An O atom (bonded to 1 In and 3 Zn; 3.93 Å from the defect) at interstitial H (charge -1; as H on metal; nearest metals In at 1.9 Å, In at 2.1 Å, In at 2.9 Å, In at 3.2 Å and In at 3.7 Å) in amorphous oxide with a metal composition of In:Ga:Zn = 3:1:1 was studied in r²SCAN (remark: such values missed their lab check; a learned potential made the glass; usually not the lowest form at this charge; includes a lasting rearrangement of the glass), where its ¹⁷O quadrupolar coupling constant C_Q equals -3.20 MHz and its asymmetry η_Q of the quadrupole coupling tensor equals 0.78. Within LAK on r2SCAN geometries, an O atom (bonded to 1 In, 1 Ga and 2 Zn; 3.70 Å from the defect) at an O vacancy holding one H (charge -1; as H on metal; the missing O was bonded to 1 In, 1 Ga and 1 Zn; nearest metals Ga at 1.4 Å, In at 1.7 Å, Zn at 2.2 Å, Zn at 3.3 Å and In at 3.5 Å) in amorphous InGaZnO4 (remark: such values missed their lab check; a learned potential made the glass; metals trap two of the electrons, and in HSE06 such forms are almost never as stable as charge +1) is found to have a ¹⁷O quadrupolar coupling constant C_Q of -2.19 MHz. Within HSE06 on r2SCAN geometries, an O atom (bonded to 2 In and 1 Ga; 3.96 Å from the defect) at interstitial H (charge -1; as H on metal; nearest metals Ga at 1.7 Å, In at 2.1 Å, In at 2.4 Å, Zn at 2.8 Å and In at 3.0 Å) in amorphous oxide with a metal composition of In:Ga:Zn = 1:2:1 (remark: such values missed their lab check; a learned potential made the glass; usually not the lowest form at this charge; includes a lasting rearrangement of the glass) is found to have a ¹⁷O quadrupolar coupling constant C_Q of 5.80 MHz. An O atom (bonded to 1 In and 2 Ga; 3.75 Å from the defect) at interstitial H (charge -1; as H on metal; nearest metals Zn at 1.6 Å, Ga at 1.9 Å, Zn at 2.3 Å, Ga at 2.8 Å and Ga at 3.0 Å) in amorphous oxide with a metal composition of In:Ga:Zn = 2:3:1 was studied in r²SCAN (remark: such values missed their lab check; a learned potential made the glass; usually not the lowest form at this charge), where its ¹⁷O quadrupolar coupling constant C_Q equals 6.22 MHz and its asymmetry η_Q of the quadrupole coupling tensor equals 0.29. An O atom (bonded to 1 In, 1 Ga and 1 Zn; 2.87 Å from the defect) at an O vacancy holding one H (charge -1; as H on metal; the missing O was bonded to 1 In, 1 Ga and 1 Zn; nearest metals Ga at 1.8 Å, Zn at 2.1 Å, In at 2.7 Å, In at 3.0 Å and Zn at 3.0 Å) in amorphous oxide with a metal composition of In:Ga:Zn = 5:1:6 was studied in HSE06 on r2SCAN geometries (remark: such values missed their lab check; a learned potential made the glass; it may ionize in a larger cell; metals trap two of the electrons, and in HSE06 such forms are almost never as stable as charge +1; includes a lasting rearrangement of the glass; the sign means little, as η is near 1), where its ¹⁷O quadrupolar coupling constant C_Q equals -4.30 MHz. An O atom (bonded to 4 Zn; 2.75 Å from the defect) at an O vacancy (charge +2; the missing O was bonded to 4 Zn; nearest metals Zn at 2.3 Å, Zn at 2.7 Å, Zn at 2.8 Å, Zn at 3.4 Å and Zn at 3.7 Å) in amorphous gallium zinc oxide with an atomic Ga:Zn ratio of 1:5 was studied in HSE06 on r2SCAN geometries (remark: such values missed their lab check; a learned potential made the glass), where its ¹⁷O quadrupolar coupling constant C_Q equals 2.28 MHz. An O atom (bonded to 2 In and 1 Ga; 2.83 Å from the defect) at an O vacancy holding one H (charge -1; as H on metal; the missing O was bonded to 3 In; nearest metals In at 2.1 Å, In at 2.2 Å, In at 2.3 Å, In at 2.6 Å and In at 3.6 Å) in amorphous In-Ga-Zn oxide (In:Ga:Zn = 10:1:1) was studied in HSE06 on r2SCAN geometries (remark: such values missed their lab check; a learned potential made the glass; it may ionize in a larger cell; metals trap two of the electrons, and in HSE06 such forms are almost never as stable as charge +1), where its ¹⁷O quadrupolar coupling constant C_Q equals 5.73 MHz. An O atom (bonded to 1 In and 2 Zn; 3.94 Å from the defect) at an O vacancy (charge 0; the missing O was bonded to 1 In, 1 Ga and 1 Zn; nearest metals Ga at 1.5 Å, Zn at 1.6 Å, In at 2.2 Å, Zn at 3.3 Å and Zn at 3.4 Å) in amorphous In-Ga-Zn oxide (In:Ga:Zn = 2:1:2) was studied in r²SCAN (remark: such values missed their lab check; a learned potential made the glass), where its ¹⁷O quadrupolar coupling constant C_Q equals 3.84 MHz and its asymmetry η_Q of the quadrupole coupling tensor equals 0.62.